{"compound": "AlY2Li3S6", "space_group": "C2/m", "method": "r2SCAN", "conduction-band effective mass at 2° from the a axis [mₑ]": 0.35, "electron m* (∥ b) [mₑ]": 0.37, "electron m* at 2° relative to the a–b plane normal [mₑ]": 2.2}
{"compound": "Ra4PBr4", "space_group": "C2/m", "method": "r²SCAN+rVV10", "calculated electronic band gap [eV]": 0.0}